Simulation summary

r²SCAN predicts that pyrite-type CoTe2 has a density of 8.05 g/cm³, a cohesive energy of 3.23 eV/atom and a states at Fermi level of 0.268 per eV per atom. Experiment gives CoTe2 (marcasite, Pnnm) a density of 8 g/cm³ (from X-ray cell) and a cohesive energy of 3.1 eV per atom (atomization enthalpy at 298 K, emf cell).
HSE06+D3 predicts that PbFCl-type BrCaH has a computed least direct gap of 4.98 eV, a density of 3.66 g/cm³ and an energy above competing phases of -44 meV/atom. In experiments on it, the density is 3.41 g/cm³ (PbFCl type).
r²SCAN gives AgAlMg [Pnma] a net moment of 0.00 μB/atom.
GGA-PBEsol predicts that GeLaLiSn [Cmcm] has a phonon-limited resistivity at 300 K of 33.2 μΩ cm.
HSE gives F4K3Tl [R3m] a computed least direct gap of 5.22 eV.
r2SCAN with independent particles and HSE06's gap gives Cs2CuAs [Cmcm] (gap: HSE06, wavelength: 589, thickness: 500) an electronic permittivity by independent particles of 6.39.
r2SCAN+rVV10 predicts that NbO4Sr2 [Cmce] has a density of 5.44 g/cm³, an energy above competing phases of 23 meV/atom, a cohesive energy of 6.25 eV/atom and a states at Fermi level of 0.23 per eV per atom.
r²SCAN gives Au2Nb [P6/mmm] an energy of formation of -0.17 eV/atom.
r2SCAN, of the electrons alone, at long wavelengths gives Sr2LuNbO6 [P21/c] a refractive index of 2.082 and a birefringence of 0.009.
isotropic Eliashberg theory in PBEsol gives RuSc2Zn3 [R-3m] a superconducting temperature by isotropic Eliashberg theory of 0.3 K.
HSE predicts that Rb2S4W [Pnma] has a computed band gap of 2.82 eV.
r2SCAN+rVV10 gives Br3Cl2Sc [C2/m] a static permittivity of 14.7.
r²SCAN gives Ge2I6KRb [P1] a density of 4.06 g/cm³, an energy above competing phases of 2 meV/atom and a cohesive energy of 2.57 eV/atom.
GGA-PBEsol predicts that BaMg2PbSn [P4/nmm] has a resistivity at 300 K of a square wire 8 nm wide, with spin-orbit coupling of 53.7 μΩ cm.
r2SCAN+rVV10 predicts that H6K2Sn [Fm-3m] has a density of 2.51 g/cm³, an energy above competing phases of 97 meV/atom and a cohesive energy of 2.21 eV/atom.
a switching path (energies and Berry phases in r2SCAN) predicts that CsLaNb2O7 [Pmc21] has an ideal switching field of 1.6 MV/cm.